First-principles data

crystal; space group; system; functional; result
SnGe(100) surface; Fmmm; 8.2 Å thick film; SevenNet-0 (machine-learned potential); surface energy γ 0.3 J m⁻²
CoNiAl2; Pmma; -; PET-OMat-S (machine-learned potential); average volume per atom 12 Å^3/atom